Q: What does GGA-PBEsol give for γ′-tetracobalt nitride (+2% strain along [001], no Poisson relaxation)?
A: The magnetic moment per atom is 1.2 Bohr magnetons per atom.

Task: estimate the GGA-PBEsol result for CsKIn2F6 (space group R3) ((10-10)-plane biaxial strain: +2.4%) (remark: doubtful).
Answer: electron band mass 0.64 m0

Task: estimate the mBEEF result for Pt7Co (space group Fm-3m) (in the unit cell of Ru7Co).
Answer: electronic DOS in a window of about ±0.2 eV centered on the Fermi energy 1.004 states/eV per atom, electron spin polarization in an energy window around E_F -11.64 % and largest local magnetic moment (spin contribution) 2.238 μ_B

Task: estimate the PBE0 result for Ca2HfTiO6 (space group I4/m).
Answer: theoretical direct gap E_g,dir 5.354 eV